Calculated properties

ZrNBr (Pmmn), neutral N vacancy, 24-atom cell / DFT-LDA / calculated largest eigenvalue gap in the neighborhood of the Fermi level: 1.359 eV / calculated gap between the highest occupied and lowest unoccupied levels: 0.000 eV